Simulation summary

formula & system & method & remark & activation energy relative to the start of the reaction path [eV] & E(TS) − E(separated reactants) [eV] \\
\hline
a-SiO2 with 4.1 surface OH sites per nm² & etch step (*O)SiF3 + HF(g) + MeOH(g) → *OH + CH3OH(g) + SiF4(g) (HF breaking the last Si-O back bond, with MeOH as the proton's relay; once the site has reacted with 2 HF), Si center with bond distances of 1.56, 1.57 and 1.57 Å to F and 1.60 Å to O before reaction, 1.60 Å bond cleaved, 1.45 nm² simulation cell & r2SCAN+rVV10 & this method missed its lab check on barriers; a higher saddle may lie on the way; a lower path may exist; one patch of a glass that a learned potential made; one site of one small amorphous model; the saddle covers only a later part of the step; the surface is metastable, as it has a lower form & 0.83 & -0.63 \\